DFT results

| formula | space group | case | theory | remark | result | measured |
|---|---|---|---|---|---|---|
| Cd2P3SbSi2 | C2, no. 5 | in the unit cell of Cd2Si2P3As | GW (G₀W₀@HSE06) | - | computed smallest direct gap 1.392 eV | - |
| lead sulfide | P4/nmm, no. 129 | - | r²SCAN+rVV10 | - | computed smallest direct gap 1.109 eV | PbS (rocksalt, Fm-3m): smallest direct gap = 0.41 eV (300 K) |
| orthorhombic Cu2GeSe3 | Imm2 | -1% biaxial strain in the (010) plane | HSE12s | doubtful | computed smallest direct gap 0.345 eV | unstrained Cu2GeSe3 (Imm2): band gap = 0.78 eV (direct) |
| tetragonal SiS2 | I-42d | +3.38% shear strain between [110] and [001] | MS2 | - | computed smallest direct gap 3.782 eV | - |
| F3InZn | Pm-3m, no. 221 | - | DD-r²SCANH | - | computed smallest direct gap 4.939 eV | - |
| chlorogermane | Cmc21, no. 36 | under 6 GPa | GW (G₀W₀@HSE06) | - | computed smallest direct gap 7.400 eV | - |
| AlNbO4 | F-43m | - | B3PW91 | - | computed smallest direct gap 7.112 eV | - |
| AsBrS | P21/m, no. 11 | - | DD-RSH-CAM | - | computed smallest direct gap 2.141 eV | - |
| Hg2Mg2SSe3 | P3m1, no. 156 | biaxial ε_∥ = -2%, (10-10) plane | HSE06 hybrid DFT | - | computed smallest direct gap 0.921 eV; energy relative to the unstrained cell 4.966 meV/atom; mean in-plane stress, positive in tension -1.467 GPa | - |
| As2Mg | I4122, no. 98 | applied [110]–[001] shear of +5.4% | HSE06 hybrid DFT | - | computed smallest direct gap 1.473 eV | - |
| cadmium bromide | P3m1, no. 156 | - | DFT-LDA | - | computed smallest direct gap 2.571 eV | CdBr2 (R-3m): band gap = 4.47 eV |
| CuAu-ordered copper gallium telluride | - | - | r²SCAN+D3(BJ) | - | computed smallest direct gap 0.192 eV | CuGaTe2 (chalcopyrite, I-42d): band gap = 1.23 eV |
| CdF6RhTl | P312, no. 149 | - | DFT (PBEsol) | - | computed smallest direct gap 1.862 eV | - |
| dehydroxylated pyrophyllite (Al2Si4O11) | P-1 | +1.5% biaxial strain in the (001) plane | DD-PBE0 | - | computed smallest direct gap 8.591 eV | - |
| H2Rb2Te | C2/c, no. 15 | +1.6% (100) biaxial strain, out-of-plane dimension fixed | r2SCAN meta-GGA | - | computed smallest direct gap 3.546 eV | - |
| AlGa7Se8 | P3m1, no. 156 | - | HSE06+D3(BJ) | - | computed smallest direct gap 1.938 eV; hole mass (harmonic mean over directions) 0.318 m_e | - |
| Br3Cs2Rb | P-3m1, no. 164 | - | r²SCAN+D3(BJ) | - | computed smallest direct gap 4.837 eV | - |
| Cs3F4Tl | R3m, no. 160 | biaxial ε_∥ = -2%, (0001) plane | RS-DDH | - | computed smallest direct gap 7.445 eV | - |
| zincblende beryllium sulfide | F-43m, no. 216 | +2% (110) biaxial strain, out-of-plane dimension fixed | sX-LDA | - | computed smallest direct gap 6.211 eV; energy relative to the unstrained cell 8.497 meV/atom; mean in-plane stress, positive in tension 4.892 GPa | - |
| AlGa2P2Sb | Cm | -2% biaxial strain in the (100) plane | HSE06 hybrid DFT | - | computed smallest direct gap 1.179 eV | - |
| Br4CsGeRb | I4mm, no. 107 | +2% (110) biaxial strain, out-of-plane dimension fixed | evGW0@r²SCAN | - | computed smallest direct gap 2.585 eV | - |
| AgBa2Sb | Fm-3m, no. 225 | - | DFT (PBEsol) | - | computed smallest direct gap 0.530 eV | - |
| Ag2CdCl6Ge | R3, no. 146 | - | DD-r²SCANH | - | computed smallest direct gap 4.793 eV | - |
| AlB2N3 | Cm | at 12 GPa | DD-r²SCANH | - | computed smallest direct gap 5.305 eV | - |
| Ag2S2Se2SiZn | C2, no. 5 | - | DD-RSH-CAM | - | computed smallest direct gap 2.366 eV | - |
| B3GaInSb5 | Cm, no. 8 | - | TASK | doubtful: the gap is so narrow that the bands may be crossed or inverted | computed smallest direct gap 0.436 eV | - |
| CaINSr | R-3m, no. 166 | - | DD-r²SCANH | - | computed smallest direct gap 3.798 eV | - |
| brookite titanium dioxide | - | +1.6% uniaxial deformation along [001] | M05-2X | - | computed smallest direct gap 7.367 eV | unstrained TiO2 (brookite, Pbca): band gap = 3.2 eV (approximate) |
| S2TeZn3 | I-4m2, no. 119 | biaxial ε_∥ = +1.2%, (001) plane | DFT (PBEsol) | - | computed smallest direct gap 1.149 eV | - |
| BeCdSe2 | Cm, no. 8 | under 1 GPa | GW (G₀W₀@HSE06) | - | computed smallest direct gap 3.020 eV | - |
| BrCs2I3Sn | Immm, no. 71 | - | HSE06 hybrid DFT | - | computed smallest direct gap 1.369 eV | - |
| Na4H2O2BrCl | Pm | - | LC-ωPBE | - | computed smallest direct gap 10.33 eV | - |